Calculations on Be2Zn3STe4 in R3m with GGA-PBEsol yield an elastic stiffness constant C13 of 33.30 GPa, an elastic stiffness constant C33 of 118.4 GPa, an elastic stiffness constant C44 of 24.04 GPa, a νH of 0.317, a longitudinal acoustic velocity (polycrystalline average) of 4.102 km s⁻¹ and a polycrystalline shear wave velocity of 2.125 km s⁻¹.
With GGA-PBEsol, we obtain for Ge3Si11 in R3m an elastic stiffness constant C13 of 40.24 GPa, an elastic stiffness constant C33 of 184.0 GPa, an elastic stiffness constant C44 of 53.94 GPa, a νH of 0.225, a Vickers hardness predicted by an empirical model of 9.017 GPa and a longitudinal acoustic velocity (polycrystalline average) of 7.435 km s⁻¹.
Calculations on Mn7Al2 in P-3m1 with GGA-PBEsol (remark: doubtful) yield an elastic stiffness constant C13 of 92.97 GPa, an elastic stiffness constant C33 of 388.1 GPa, an elastic stiffness constant C44 of 99.45 GPa, a highest spin magnetic moment among all atomic sites of 2.194 μ_B, a νH of 0.252 and a longitudinal acoustic velocity (polycrystalline average) of 6.698 km s⁻¹.
With GGA-PBEsol, we obtain for KInSe2 in I-4m2 an elastic stiffness constant C13 of 16.57 GPa, an elastic stiffness constant C33 of 50.48 GPa, an elastic stiffness constant C44 of 10.59 GPa, a νH of 0.311, a longitudinal acoustic velocity (polycrystalline average) of 3.244 km s⁻¹ and a polycrystalline shear wave velocity of 1.699 km s⁻¹.
With GGA-PBEsol, we obtain for AgLa2Y in P4mm an elastic stiffness constant C13 of 29.78 GPa, an elastic stiffness constant C33 of 40.04 GPa, an elastic stiffness constant C44 of 31.78 GPa, a Drude plasma energy ħω_p averaged over directions of 3.947 eV, an intraband plasma frequency ωp (E ∥ ab) of 4.124 eV and a c-axis unscreened plasma energy of 3.565 eV.
With GGA-PBEsol, we obtain for WGeSi in I4mm an elastic stiffness constant C13 of 101.5 GPa, an elastic stiffness constant C33 of 453.8 GPa, an elastic stiffness constant C44 of 176.4 GPa, a νH of 0.187, a longitudinal acoustic velocity (polycrystalline average) of 6.237 km s⁻¹ and a polycrystalline shear wave velocity of 3.870 km s⁻¹.
With GGA-PBEsol, we obtain for YInS2 in R3m an elastic stiffness constant C13 of 28.74 GPa, an elastic stiffness constant C33 of 90.86 GPa, an elastic stiffness constant C44 of 17.60 GPa, a νH of 0.290, a longitudinal acoustic velocity (polycrystalline average) of 4.094 km s⁻¹ and a polycrystalline shear wave velocity of 2.225 km s⁻¹.
Calculations on ScIn2Al in I-4m2 with HSE yield an elastic stiffness constant C13 of 38.16 GPa, an elastic stiffness constant C33 of 133.7 GPa, an elastic stiffness constant C44 of 45.49 GPa, a νH of 0.226, a longitudinal acoustic velocity (polycrystalline average) of 4.795 km s⁻¹ and a polycrystalline shear wave velocity of 2.853 km s⁻¹.